DFT results

- orthorhombic PdLaCa$_{2}$ (space group Cmcm, No. 63): r²SCAN plasma frequency 1.70 eV, rms Fermi velocity 2.16 ×10⁵ m/s, resistivity times mean free path 39.0 ×10⁻¹⁶ Ω m², lowest plasma frequency 1.45 eV, highest plasma frequency 1.92 eV, resistivity times mean free path along best axis 29.4 ×10⁻¹⁶ Ω m²
- monoclinic Pd$_{2}$RhBa$_{8}$ (space group C2/m, No. 12): r2SCAN+rVV10 plasma frequency 1.28 eV, rms Fermi velocity 2.32 ×10⁵ m/s, resistivity times mean free path 75.1 ×10⁻¹⁶ Ω m², lowest plasma frequency 1.03 eV, highest plasma frequency 1.54 eV, resistivity times mean free path along best axis 55.0 ×10⁻¹⁶ Ω m²
- orthorhombic AlCu$_{3}$Y$_{4}$ (space group Pmm2, No. 25): r²SCAN plasma frequency 2.73 eV, rms Fermi velocity 2.89 ×10⁵ m/s, resistivity times mean free path 20.8 ×10⁻¹⁶ Ω m², lowest plasma frequency 1.71 eV, highest plasma frequency 3.63 eV, resistivity times mean free path along best axis 12.7 ×10⁻¹⁶ Ω m²
- tetragonal NbLaSi (space group P4/nmm, No. 129): r²SCAN plasma frequency 2.76 eV, rms Fermi velocity 3.78 ×10⁵ m/s, resistivity times mean free path 27.1 ×10⁻¹⁶ Ω m², lowest plasma frequency 1.75 eV, highest plasma frequency 3.14 eV, resistivity times mean free path along best axis 21.3 ×10⁻¹⁶ Ω m²
- monoclinic NiAs$_{2}$O (space group C2/m, No. 12): r²SCAN plasma frequency 1.88 eV, rms Fermi velocity 3.14 ×10⁵ m/s, resistivity times mean free path 48.6 ×10⁻¹⁶ Ω m², lowest plasma frequency 1.38 eV, highest plasma frequency 2.09 eV, resistivity times mean free path along best axis 37.6 ×10⁻¹⁶ Ω m²
- orthorhombic LaO (space group Fddd, No. 70): r2SCAN+rVV10 plasma frequency 0.32 eV, rms Fermi velocity 1.42 ×10⁵ m/s, resistivity times mean free path 770 ×10⁻¹⁶ Ω m², lowest plasma frequency 0.26 eV, highest plasma frequency 0.39 eV, resistivity times mean free path along best axis 540 ×10⁻¹⁶ Ω m²
- MgNb2Se4 (space group C2/m): r²SCAN plasma frequency 1.47 eV, rms Fermi velocity 3.03 ×10⁵ m/s, resistivity times mean free path 73.9 ×10⁻¹⁶ Ω m², lowest plasma frequency 1.16 eV, highest plasma frequency 1.80 eV, resistivity times mean free path along best axis 53.6 ×10⁻¹⁶ Ω m²
- tetragonal GaPtZr$_{4}$ (space group P4/mcc, No. 124): r²SCAN plasma frequency 2.54 eV, rms Fermi velocity 2.43 ×10⁵ m/s, resistivity times mean free path 20.1 ×10⁻¹⁶ Ω m², lowest plasma frequency 2.17 eV, highest plasma frequency 3.16 eV, resistivity times mean free path along best axis 13.7 ×10⁻¹⁶ Ω m²
- CrNi3Rh2 (space group C2/m): r²SCAN plasma frequency 2.40 eV, rms Fermi velocity 1.47 ×10⁵ m/s, resistivity times mean free path 14.5 ×10⁻¹⁶ Ω m², lowest plasma frequency 1.95 eV, highest plasma frequency 2.77 eV, resistivity times mean free path along best axis 11.2 ×10⁻¹⁶ Ω m²
- monoclinic CoLa$_{4}$C (space group P2/m, No. 10): r2SCAN+rVV10 plasma frequency 1.64 eV, rms Fermi velocity 2.52 ×10⁵ m/s, resistivity times mean free path 49.6 ×10⁻¹⁶ Ω m², lowest plasma frequency 1.20 eV, highest plasma frequency 2.17 eV, resistivity times mean free path along best axis 30.0 ×10⁻¹⁶ Ω m²
- Sr3CaAu2 (space group C2/m): r²SCAN plasma frequency 2.33 eV, rms Fermi velocity 3.33 ×10⁵ m/s, resistivity times mean free path 32.8 ×10⁻¹⁶ Ω m², lowest plasma frequency 2.02 eV, highest plasma frequency 2.48 eV, resistivity times mean free path along best axis 29.0 ×10⁻¹⁶ Ω m²
- orthorhombic Zn$_{4}$AuTi$_{5}$ (space group Pmmm, No. 47): r²SCAN plasma frequency 3.40 eV, rms Fermi velocity 3.74 ×10⁵ m/s, resistivity times mean free path 17.3 ×10⁻¹⁶ Ω m², lowest plasma frequency 2.96 eV, highest plasma frequency 3.99 eV, resistivity times mean free path along best axis 12.5 ×10⁻¹⁶ Ω m²
- orthorhombic Ba$_{2}$As (space group Cmce, No. 64): r2SCAN+rVV10 plasma frequency 0.79 eV, rms Fermi velocity 2.54 ×10⁵ m/s, resistivity times mean free path 228 ×10⁻¹⁶ Ω m², lowest plasma frequency 0.24 eV, highest plasma frequency 1.29 eV, resistivity times mean free path along best axis 94.7 ×10⁻¹⁶ Ω m²
- Sr3Au (space group P4/mmm): r²SCAN plasma frequency 2.96 eV, rms Fermi velocity 5.10 ×10⁵ m/s, resistivity times mean free path 29.9 ×10⁻¹⁶ Ω m², lowest plasma frequency 2.51 eV, highest plasma frequency 3.16 eV, resistivity times mean free path along best axis 26.0 ×10⁻¹⁶ Ω m²
- Tm2Co7B3 (space group P6/mmm): r²SCAN plasma frequency 2.22 eV, rms Fermi velocity 2.39 ×10⁵ m/s, resistivity times mean free path 27.7 ×10⁻¹⁶ Ω m², lowest plasma frequency 1.87 eV, highest plasma frequency 2.80 eV, resistivity times mean free path along best axis 22.7 ×10⁻¹⁶ Ω m²
- hexagonal Zr$_{3}$Y (space group P-6m2, No. 187): r²SCAN plasma frequency 2.70 eV, rms Fermi velocity 2.64 ×10⁵ m/s, resistivity times mean free path 21.4 ×10⁻¹⁶ Ω m², lowest plasma frequency 1.86 eV, highest plasma frequency 3.04 eV, resistivity times mean free path along best axis 18.4 ×10⁻¹⁶ Ω m²